Computed values

r2SCAN+rVV10 run on ordered RbBr0.5Cl0.5 (R-3m) finished: formation energy = -2.13 eV per atom
r2SCAN run on PdPt4Au2 (Cmmm) finished: formation energy = 0.02 eV per atom
r2SCAN run on La3Ir2Ga9 (Immm) finished: formation energy = -0.67 eV per atom
r2SCAN run on AuMg2Sr (Cmcm) finished: formation energy = -0.50 eV per atom
r2SCAN run on AlLaSi (I4_1md) finished: formation energy = -0.74 eV per atom
r2SCAN run on Ga4BeRh5 (P4/mmm) finished: formation energy = -0.73 eV per atom
r2SCAN run on Sc2Ni2Ga (Cmmm) finished: formation energy = -0.56 eV per atom
r2SCAN run on Sn6Fe6Tm (P6/mmm) finished: formation energy = -0.07 eV per atom
r2SCAN+rVV10 run on AuLa2N (Pnma) finished: formation energy = -1.16 eV per atom
r2SCAN run on Ca2MnPd3Ge4 (P-4m2) finished: formation energy = -0.63 eV per atom
r2SCAN+rVV10 run on Ce2(C3H2O6)3·6H2O (R32) finished: formation energy = -1.35 eV per atom
r2SCAN run on SiO2 (Pm-3m) finished: formation energy = -3.00 eV per atom [experiment: SiO2 (low-temperature quartz, P3121): formation enthalpy = -911.5 kJ/mol, or -3.149 eV/atom (298 K)]
r2SCAN+U run on Fe2Si2O7 (P2_1/c) finished: formation energy = -2.35 eV per atom
r2SCAN run on Fr2LiIrC6N6 (Fm-3m) finished: formation energy = -0.31 eV per atom
r2SCAN+rVV10 run on C5H9BCl3CuNO3 (Cc) finished: formation energy = -0.66 eV per atom
r2SCAN run on InCuTi2 (P4/mmm) finished: formation energy = -0.17 eV per atom